First-principles data

Within r²SCAN, Li<sub>2</sub>EuGeS<sub>4</sub> (I-42m, #121) is found to have a site-resolved spin magnetic moment of Eu of 6.87 μ_B.